hafnium germanide (Hf2Ge) in P-62m by HSE06 → DOS near E_F (about ±0.4 eV) 0.345 states/eV per atom
Sr9CaSi6 in C2/m, Sc substituting for Sr (4-fold site), 1 in 18 by r²SCAN+SOC → substitutional energy 0.14 eV
silver tin antimonide (AgSn2Sb) in R-3m by r²SCAN+SOC (remark: doubtful: it includes the strain energy of another functional's geometry) → formation energy from the elements 0.13 eV atom⁻¹
ordered CdS0.4Se0.6(100) slab in I-4m2, film thickness 8.5 Å by GGA-PBEsol → IP 5.76 eV
tungsten in Im-3m by SG4 → bulk modulus B 327 GPa; vs expt.: bulk modulus = 323.2 GPa (bcc)
Y2ZnSn intermetallic in P2_1/m by PET-OMat-S (machine-learned potential) → bulk modulus B 60 GPa
CoPt3 in I4/mmm, (100) surface, 3.8 Å film by HSE06 → calculated bandgap 0.00 eV
CaIr2Al9 in P6/mmm by r²SCAN → formation energy from the elements -0.56 eV atom⁻¹
Ti2Ir2Co2GaAl in P-4m2 by r²SCAN → DOS near E_F (about ±0.4 eV) 0.297 states/eV per atom, DOS spin polarization near E_F 94.03 %, largest atomic spin magnetic moment 1.249 Bohr magnetons
Sr2NiCu intermetallic, (10-10)-oriented film, thickness ≈ 7 Å, indices referred to the ordered cell by GGA-PBEsol (remark: doubtful) → DOS near E_F (about ±0.2 eV) 0.784 states/eV per atom
palladium copper gallium oxide (PdCuGaO4) in Imma, neutral V(Cu) center, 28-atom host supercell by HSE06 → calculated HOMO-LUMO energy gap ΔE_HL 0.358 eV, net spin magnetic moment per cell 1 Bohr magnetons, largest atomic spin magnetic moment 0.761 Bohr magnetons
LaYRhCu intermetallic in F-43m, (110) surface, film thickness 12.3 Å by r²SCAN → electron work function 2.82 eV
CuBiIn4Se8 in R3m, neutral In vacancy (4-fold site), 28-atom cell by LDA (remark: doubtful) → net spin magnetic moment per cell 0.001 Bohr magnetons, largest atomic spin magnetic moment 0.000 Bohr magnetons
potassium lead tin arsenide (K2PbSnAs2) in P3m1 by HSE06 → calculated largest energy gap near the Fermi level 0.617 eV, calculated HOMO-LUMO energy gap ΔE_HL 0.617 eV
Ru2CuAl3 in Cmmm by r²SCAN → average volume per atom 13.1 Å^3/atom
In3Ga2P4As in Cm, neutral In(Ga) center (site 1 of 2), 30-atom host supercell by HSE06 → calculated largest energy gap near the Fermi level 1.482 eV, calculated HOMO-LUMO energy gap ΔE_HL 1.482 eV
SrMo15 in Cmmm, middle pair by r²SCAN (remark: doubtful) → pair binding energy (negative = bound) 0.107 eV
NaMgCuF6 in P312, neutral H interstitial, 27-atom cell by r²SCAN → maximum host-atom displacement Δr_max 0.455 Å
HfNb2CN2(110) slab in I4mm, film thickness 4.4 Å by HISS (remark: doubtful: it includes the strain energy of another functional's geometry) → surface energy σ 1.59 J/m^2
KLiPdCl6 in P312, neutral Ar interstitial, 27-atom cell, from the pure elements by r²SCAN → E_form 0.41 eV
cerium nickel phosphide (CeNi2P2) in I4/mmm, neutral V(Ce) center, 25-atom cell, chemical potentials of the pure elements by PET-OMat-S (machine-learned potential) → E_form 3.67 eV
FeRh2Ge in I4/mmm by GGA-PBEsol → bulk modulus B 227 GPa
hafnium ruthenium iron carbide (HfRu2FeC) in P4/mmm, neutral N(i) center, 30-atom host supercell by GGA-PBEsol → DOS near E_F (about ±0.4 eV) 0.542 states/eV per atom
barium iridium oxide (Ba3IrO6) in C2/m by GGA-PBEsol → average volume per atom 16.5 Å^3/atom
Pt4AuSn intermetallic in P2_1/m, Ag(Pt) center (next to 1 Au, 10 Pt and 1 Sn), 1/16 substitution by r²SCAN → unit-cell edge length a 4.826 Å, unit cell dimension b 5.887 Å, cell length c 6.961 Å, average of the 12 shortest interatomic distances from the doping site 2.868 Å, relative change in mean atomic volume 0.538 %
magnesium manganese fluoride (MgMn2F6) in R-3 by GGA-PBEsol → bulk modulus B 17 GPa
Ta2Fe3Co intermetallic in P6_3/mmc, (10-10) surface, film thickness 12.2 Å by HSE06 (remark: doubtful: it includes the strain energy of another functional's geometry) → surface energy σ 2.56 J/m^2
scandium titanium nitride (ScTiN) in Pnma by r²SCAN+D3(BJ) → formation energy from the elements -1.42 eV atom⁻¹
magnesium scandium carbide (Mg2Sc6C) in Fm-3m, neutral N(i) center, 36-atom host supercell by r²SCAN (remark: doubtful: the average over energy may be far from the value at the Fermi level itself, and can even change the other way) → DOS near E_F (about ±0.4 eV) 0.915 states/eV per atom
Ba2LaFeO6 in Fm-3m, neutral O interstitial, 30-atom cell, from the pure elements by r²SCAN+rVV10 (remark: not the ground state; doubtful: it includes the strain energy of another functional's geometry) → E_form 0.97 eV
monoclinic sodium hexafluoroscandate, Cl(F) center (site 1 of 3), 1/24 substitution by PBE0-1/3 → calculated largest energy gap near the Fermi level 9.328 eV, calculated HOMO-LUMO energy gap ΔE_HL 9.328 eV
lanthanum zinc gallium germanide (LaZn2GaGe) in Imm2 by r²SCAN → unit-cell edge length a 4.314 Å, unit cell dimension b 4.346 Å, cell length c 10.46 Å, ρ 6.979 g/cc, average nearest-neighbor distance 2.635 Å, closest atom–atom distance 2.454 Å